Simulation summary

Q: What does PBE0-D3(BJ)//ωB97X-D3(BJ) give for the gas-phase dissociative electron attachment e⁻ + VCp(OH) → VCp⁻ + OH (remark: not checked against measurements; a ground state's spin is unsure)?
A: The thermochemical reaction threshold ΔE(0 K) is 4.88 eV.

Q: What does ωB97M-V//ωB97X-D3(BJ) give for ScCl3⁻ formation by DEA to ScCl3(py) with loss of pyridine in the gas phase (py: pyridine) (remark: not checked against measurements)?
A: The thermochemical reaction threshold ΔE(0 K) is -0.21 eV.